Computed values

Ba4U3O10 (C2)
functional: r²SCAN+U
volume magnetization μ_0M: 0.22 T

Ga4PdBa (Pmma)
functional: DFT (r2SCAN)
imaginary part of the interband dielectric function at 3 eV: 14
imaginary part of the interband dielectric function at 5 eV: 5.6

KCeSe2 (R-3m)
functional: r²SCAN+rVV10
E_f: -2.03 eV atom⁻¹

AlAu4Ag2Ba2 (I4/mmm)
functional: DFT (r2SCAN)
unscreened plasma frequency: 4.80 eV
rms electron group velocity at E_F: 8.29 ×10⁵ m/s
ρ_0λ product: 18.6 ×10⁻¹⁶ Ω m²
minimum plasma frequency: 3.92 eV
max. plasma freq.: 5.18 eV
resistivity–mean free path product along the best axis: 16.3 ×10⁻¹⁶ Ω m²